Relaxed structures from a DFT study of a Ti vacancy in a stack of amorphous HfO2 between TiN(001) electrodes

They can include metastable forms and reference structures, such as a clean host or a free molecule. Learned potentials proposed many of the starting structures, and made any amorphous part.

A periodic cell (Hf53N65O106Ti64), relaxed in r2SCAN:
288
Lattice="10.79 0 0 0 10.79 0 -0.3902 -0.1193 27.2244" pbc="T T T"
Ti 5.687 5.709 0.037
N 1.15 6.937 0.032
N 9.429 8.642 0.006
N 0.326 0.308 0.084
N 4.474 1.153 0.07
Ti 6.544 1.661 0.075
N 8.63 1.986 0.072
Ti 10.699 2.298 0.096
Ti 8.165 4.05 0.072
Ti 1.627 4.92 0.057
N 7.776 6.145 0.06
Ti 9.867 6.553 0.092
Ti 3.235 7.331 0.057
Ti 7.316 8.139 0.076
Ti 0.753 9.042 0.11
Ti 4.872 9.889 0.082
Ti 9.06 10.769 0.123
N 2.401 0.734 2.04
N 6.539 1.569 2.139
N 10.716 2.386 2.131
N 4.053 3.215 2.094
Ti 6.13 3.624 2.097
N 8.206 4.054 2.135
Ti 10.295 4.479 2.097
N 1.576 4.87 2.114
Ti 3.623 5.288 2.09
N 5.706 5.708 2.099
Ti 7.783 6.138 2.143
N 9.867 6.548 2.147
Ti 1.158 6.954 2.147
N 3.228 7.366 2.118
Ti 5.302 7.783 2.137
N 7.366 8.213 2.128
Ti 9.444 8.615 2.093
Ti 2.812 9.48 2.111
N 4.87 9.865 2.144
Ti 6.929 10.305 2.075
Ti 0.391 0.337 2.217
Ti 4.41 1.137 2.182
Ti 8.647 1.981 2.159
Ti 2.003 2.759 2.154
N 0.745 9.04 2.161
N 9.045 10.704 2.153
N 4.532 1.161 4.244
N 8.65 1.98 4.249
Ti -0.037 2.347 4.222
N 1.969 2.871 4.226
Ti 4.013 3.164 4.216
N 6.128 3.629 4.215
Ti 8.223 4.05 4.228
N 10.29 4.469 4.224
Ti 1.574 4.918 4.214
N 3.643 5.264 4.223
Ti 5.699 5.689 4.22
N 7.793 6.128 4.236
N 1.151 6.985 4.231
Ti 3.237 7.348 4.228
N 5.295 7.789 4.219
Ti 7.362 8.221 4.242
N 9.45 8.629 4.247
Ti 0.797 9.107 4.247
N 2.828 9.383 4.237
Ti 4.814 9.912 4.246
N 6.931 10.278 4.239
N 0.263 0.306 4.268
Ti 6.584 1.559 4.262
Ti 9.87 6.572 4.256
Ti 8.99 10.673 4.275
Ti 0.358 0.341 6.327
Ti 4.418 1.162 6.35
N 6.543 1.552 6.344
Ti 8.623 1.981 6.348
Ti 1.975 2.754 6.285
N 4.045 3.212 6.327
Ti 6.131 3.616 6.316
N 8.213 4.04 6.329
Ti 10.309 4.47 6.33
N 5.716 5.709 6.301
Ti 7.803 6.115 6.342
Ti 1.137 6.978 6.31
N 3.229 7.374 6.312
Ti 5.315 7.798 6.299
N 7.389 8.206 6.34
N 0.737 9.054 6.347
N 4.878 9.872 6.348
N -0.091 2.391 6.373
N 1.569 4.881 6.359
Ti 3.642 5.27 6.375
N 9.879 6.541 6.351
Ti 9.471 8.618 6.381
Ti 2.796 9.508 6.366
Ti 6.955 10.27 6.384
N 9.041 10.693 6.385
N 2.383 0.748 6.451
Ti 3.236 7.345 8.292
Ti 6.558 1.543 8.394
N 1.955 2.823 8.444
Ti 4.045 3.289 8.392
N 6.128 3.628 8.37
Ti 8.211 3.974 8.381
N 10.287 4.464 8.426
Ti 5.71 5.725 8.352
Ti 9.968 6.515 8.417
N 1.17 6.981 8.419
N 5.31 7.796 8.399
Ti 7.38 8.233 8.389
Ti 0.726 9.019 8.395
Ti 4.934 9.814 8.388
Ti 2.325 0.815 8.485
N 4.437 1.18 8.547
N 8.588 1.961 8.516
Ti -0.109 2.445 8.526
Ti 1.531 4.884 8.481
N 3.643 5.329 8.526
N 7.808 6.105 8.472
N 2.829 9.44 8.527
Ti 9.021 10.701 8.46
N 0.325 0.342 8.561
N 9.496 8.609 8.555
N 6.957 10.243 8.574
O 8.191 4.039 10.442
O 5.737 5.751 10.412
O 10.391 2.292 10.508
O 7.64 8.135 10.473
O 0.757 9.23 10.522
O 2.446 0.575 10.649
O 6.541 1.295 10.578
O 4.073 3.342 10.587
O 1.677 5.178 10.578
Hf 7.695 5.969 10.613
O 9.837 6.481 10.587
O 4.798 10.048 10.637
Hf 4.458 1.418 10.713
Hf 3.771 5.338 10.716
Hf 2.843 9.252 10.66
O 9.005 10.641 10.693
O 3.425 7.382 11.121
Hf 0.3 0.576 11.213
Hf 8.323 2.214 11.234
Hf 9.723 8.487 11.153
Hf 6.782 9.872 11.252
Hf 0.547 5.576 12.168
O 5.71 8.461 12.528
O 8.336 8.999 12.635
O 7.231 3.032 12.74
O 7.647 6.116 12.675
O 1.28 1.372 12.8
O 4.17 1.639 12.779
O 9.585 1.552 12.804
O 4.221 5.408 12.804
O 10.505 7.405 12.764
O 2.635 9.268 12.822
O -0.109 9.917 12.799
O 6.967 0.251 12.946
O 10.007 4.317 12.969
O 1.884 3.997 13.067
Hf 3.976 7.485 13.265
O 1.875 6.598 13.525
Hf 2.786 0.433 13.739
Hf 3.793 3.597 13.7
Hf 7.188 7.77 13.803
Hf 8.958 10.648 13.802
Hf 7.785 4.475 13.863
Hf 0.388 2.856 13.965
Hf 0.83 8.459 14.126
O 5.469 7.169 14.68
O 4.425 10.287 14.723
Hf 6.096 0.723 14.772
O 2.451 2.188 14.84
O 7.373 9.395 15.011
O 5.008 2.351 15.142
O 6.252 4.699 15.081
O 8.044 1.172 15.164
O 2.939 7.892 15.174
O 1.744 10.148 15.169
O 9.929 9.572 15.312
O 8.957 3.862 15.375
O 0.582 4.622 15.44
O 8.172 6.54 15.359
O -0.09 1.538 15.496
O 3.442 4.523 15.486
Hf 2.044 5.98 15.607
O 0.289 7.158 15.786
Hf 9.745 5.509 16.407
Hf 6.207 6.2 16.386
Hf 3.763 9.406 16.449
Hf 9.031 2.284 16.649
Hf 3.54 2.607 16.609
Hf 0.406 10.622 16.648
O 6.199 -0.041 16.732
Hf 8.017 9.615 16.932
O 3.292 0.66 17.077
O 4.796 7.758 17.119
O 9.333 0.411 17.409
O 7.356 2.41 17.668
O 10.194 3.629 17.705
O 7.683 5.262 17.697
O 2.103 6.369 17.679
O 1.979 9.289 17.71
O 5.021 5.195 17.806
O 7.262 7.868 17.844
O 4.937 2.514 18.043
O 2.37 3.597 17.989
O 10.134 9.097 17.987
O 1.022 1.091 18.122
O 10.059 6.405 18.272
Hf 0.8 7.74 18.53
O 4.49 9.874 18.488
Hf 5.953 0.822 18.672
Hf 6.4 3.85 18.686
O 7.566 10.404 18.85
Hf 3.293 5.228 18.949
Hf 2.677 0.103 19.057
Hf 0.685 2.88 19.121
Hf 5.392 8.094 19.054
Hf 8.319 6.514 19.409
Hf 9.521 10.381 19.593
O 9.742 1.597 19.792
O 3.802 7.047 19.933
O 6.831 2.118 20.073
O 6.387 6.628 20.092
O 0.709 10.041 20.106
O 4.44 1.006 20.195
O 4.701 4.218 20.228
O 7.63 4.541 20.232
O 8.651 8.477 20.193
O 1.96 1.635 20.419
O 2.072 4.365 20.404
O 1.154 7.086 20.395
O 10.348 3.819 20.555
O 5.956 9.338 20.614
O 3.057 9.644 20.764
Hf 8.538 2.804 20.868
O 9.37 6.25 21.201
Hf 3.442 2.848 21.482
Hf 0.449 5.355 21.513
Hf 5.75 5.372 21.684
Hf 1.507 -0.016 21.837
Hf 2.789 7.64 21.768
Hf 7.657 9.064 21.847
Hf 4.719 10.441 21.813
O 9.064 10.619 21.789
O 3.295 0.964 22.554
O 6.655 7.24 22.648
O 4.976 3.505 22.698
O 4.167 6.172 22.662
O 8.411 2.366 22.777
O 1.718 6.241 22.834
O 4.269 8.671 22.785
O 2.217 3.554 22.941
O 1.706 9.115 22.922
O 0.535 1.223 23.037
O 7.092 4.781 23.012
O 6.44 10.378 22.959
O 10.078 4.802 23.122
Hf 8.55 6.198 23.071
O 8.994 8.206 23.111
Hf 9.433 0.993 23.593
Hf 2.958 5.234 24.308
Hf 5.175 7.556 24.307
Hf 1.72 2.393 24.645
Hf 5.934 3.593 24.61
O 5.123 5.555 24.987
O 3.085 7.256 24.991
Hf 2.326 9.264 24.966
O 8.568 10.52 24.959
O 2.129 0.503 25.136
O 6.108 1.613 25.075
O 10.353 2.301 25.06
O 3.609 3.305 25.093
Hf 9.841 4.316 25.115
O 9.256 6.39 25.061
O 6.941 8.28 25.123
Hf 9.208 8.473 25.128
O 4.543 9.54 25.135
Hf 6.398 10.446 25.073
O 7.859 3.89 25.245
O 1.196 4.554 25.151
O 0.34 8.938 25.223
N 1.607 2.632 27.066
N 5.729 3.557 27.068
N 2.431 9.308 27.144
Ti 2.016 0.599 27.215
Ti 3.673 3.085 27.215
N 9.905 4.335 27.216
N 3.244 5.18 27.172
N 4.92 7.655 27.208
N 6.563 10.21 27.188
